Computed values

[DFT-HSE06] cubic diamond (carbon), (110)-oriented surface, 11.4 Å film, hydrogen-capped: calculated lowest direct bandgap = 2.750 eV [experiment: bulk C (diamond, Fd-3m): smallest direct gap = 7.4 eV (298 K)]